CaTi2O4-type Al2MgO4, P atom occupying an O lattice site (PO) (next to 2 Al and 2 Mg), 1/40 substitution
functional: DFT-LDA
total spin moment m_s of the cell: 1 Bohr magnetons
largest on-site spin moment: 0.532 Bohr magnetons

cobalt gallium nitride (Co3GaN) [R-3m], C atom occupying a N lattice site (CN), 1/7 substitution
functional: HSE06 hybrid DFT
remark: doubtful: the cells may be in different spin or electronic states, so their differences needn't come from the stated change
total spin moment m_s of the cell: 26.97 Bohr magnetons
largest on-site spin moment: 1.467 Bohr magnetons

strontium niobium oxide (Sr2Nb2O7) [C2/m], neutral vacancy on the Sr sublattice (VSr), 33-atom simulation cell
functional: r2SCAN+D3(BJ)
total spin moment m_s of the cell: 2 Bohr magnetons
largest on-site spin moment: 0.768 Bohr magnetons

epsilon-InSe, Cu atom occupying a Se lattice site (CuSe) (site 1 of 2), 1/16 substitution
functional: rVV10
remark: doubtful: the moment doesn't fit the electron count, so bands are partly filled on this k-mesh
total spin moment m_s of the cell: 0.778 Bohr magnetons
largest on-site spin moment: 0.084 Bohr magnetons